Computed values

HSE06 hybrid DFT predicts that Au2CdGeS4 (I-42m) (on the lattice of Ag2CdGeS4) has a calculated min. direct gap of 0.598 eV. GGA-PBEsol predicts that InCuGeS4 (#82) has a calculated min. direct gap of 1.208 eV. optB88-vdW gives SrAg4Zn (P-6m2) (+2% biaxial strain in the (0001) plane) (remark: doubtful) a density of electronic states g(E) within roughly 0.2 eV on either side of the Fermi level of 0.427 states/eV per atom. PBEsol+SOC gives Ga3Co4Mg (#123) a density of electronic states g(E) within roughly 0.2 eV on either side of the Fermi level of 0.327 states/eV per atom. HSE06+D3 gives C3H9ClSi (#11) (under +5.4% shear between [001] and [010]) an average nearest-neighbor distance of 1.218 angstrom, a shortest bond length from H to its first coordination sphere of 1.090 angstrom and a maximum distance from H to its first-shell neighbors of 1.093 angstrom. HSE06 hybrid DFT gives CaPb2B6O12 (#148) (-0.75% (0001) biaxial strain) a calculated band gap of 5.6 eV. HSE06 hybrid DFT predicts that Pb2BaO3 (#15) (pressure: 2 GPa) has an E_onset (α = 10 μm⁻¹) of 3.224 eV, a reflectance (589 nm) of 17.53 %, a refractive index n (λ = 589 nm) of 2.441, a k at 589 nm of 0.000, a refractive index n (λ = 193 nm) of 1.866 and a k at 193 nm of 1.411. PBE0 gives PtSn2TiSe8 (#10) (lattice fixed to that of ZrSn2PtSe8) a calculated band gap of 1.3 eV. HSE06 hybrid DFT predicts that Cd4HgZnTe6 (P3m1) has a calculated min. direct gap of 1.069 eV. SevenNet-l3i5 (machine-learned potential) gives RbK2P (P4/mmm) (P4/mmm order with 67% unlike pairs) an E_f of 0.0 eV/atom. DFT-LDA predicts that GaInB2As4 (#8) has an E_f of 0.0 eV/atom. EAM (force field) gives Mo3WTa (#8) (-3.6% biaxial strain parallel to (001), zero out-of-plane strain) an elastic strain energy of 85.50 meV/atom and an avg. in-plane stress (+ = tension) of -25.45 GPa. r2SCAN meta-GGA predicts that InLuOSe2 (#129) has a calculated min. direct gap of 0.991 eV. r2SCAN meta-GGA predicts that MgCdMn4S2Se4 (P1) (remark: not the ground state) has an E_f of -1.0 eV/atom. MS2 predicts that NiSrSe3 (#186) has a density of electronic states g(E) within roughly 0.2 eV on either side of the Fermi level of 0.602 states/eV per atom. HSE06 hybrid DFT gives TmLiSe2 (#166) a largest atomic spin magnetic moment of 1.960 μB. SOGGA11 gives Al3CoHf2 (#65) a density of electronic states g(E) within roughly 0.2 eV on either side of the Fermi level of 0.837 states/eV per atom. MEAM (force field) gives NiMn7 (#47) (+4.5% (001) biaxial strain) a mean atomic volume of 13 Å^3/atom. DFT-LDA gives Li2GeTe3 (Imm2) an E_f of -0.5 eV/atom. r2SCAN meta-GGA predicts that ordered Hf0.75Ti0.25P (#187) has an E_f of -1.4 eV/atom. MACE-MPA-0 (machine-learned potential) gives RhCrZr2 (#65) a Hill-averaged shear modulus G_H of 45.95 GPa, a Young's modulus (Voigt–Reuss–Hill average) of 122.7 GPa, a VRH Poisson's ratio of 0.335, a longitudinal sound speed in the polycrystalline material of 4.802 km/s, an isotropic aggregate V_S of 2.394 km/s and a Debye temperature from elastic wave velocities of 308.2 K. HSE06+D3 gives PbRuO3 (P21/m) a unit-cell parameter a of 6.612 angstrom, a cell length b of 3.146 angstrom, a lattice constant c of 6.596 angstrom, a ρ of 9.013 g cm⁻³, an average nearest-neighbor distance of 2.033 angstrom and an angle β between the conventional lattice vectors a and c of 106.9 deg. HSE06 hybrid DFT predicts that SnIn3Ag2Zr2 (#69) has a calculated band gap of 0.0 eV. rigid-ion Morse (force field) predicts that Zn3Al2O6 (R3m) has a K_0 of 197 GPa. PBEsol+DMFT predicts that RuYCa2O6 (#12) (remark: not the ground state) has a maximum dynamically screened moment of a d shell in the paramagnetic state of 2.395 μB and a highest instantaneous on-site magnetic moment of the d electrons of 2.703 μB. r2SCAN meta-GGA predicts that AlV2 (#140) (remark: doubtful) has a total-energy difference E − E_I4/mmm of 240.5 meV/atom. GGA-PBEsol predicts that Ru4Co2PdNi (Amm2) (on the lattice of Fe4Co2PdNi) has an average nearest-neighbor distance of 2.463 angstrom and an average distance from the Ru site to its 12 nearest neighbors of 2.543 angstrom. GGA-PBEsol predicts that MgNiCe (#189) has a mean atomic volume of 20 Å^3/atom. SevenNet-0 (machine-learned potential) gives Fe7CoB4 (#38) (pressure: 3 GPa) a mean atomic volume of 9 Å^3/atom. GGA-PBEsol predicts that chalcopyrite cadmium germanium arsenide (#122) (-1.2% (100) biaxial strain) has a mean atomic volume of 25 Å^3/atom. r2SCAN+D3(BJ) gives C10H4Cl2N4S4 (#14) (remark: doubtful) an orientationally averaged effective hole mass (harmonic average) of 2.114 mₑ. r2SCAN meta-GGA predicts that Pb2CdZnSe4 (Pm) has a unit-cell parameter a of 6.607 angstrom, a cell length b of 4.185 angstrom, a lattice constant c of 9.153 angstrom, a ρ of 5.959 g cm⁻³, an average nearest-neighbor distance of 2.605 angstrom and an angle β between the conventional lattice vectors a and c of 91.38 deg.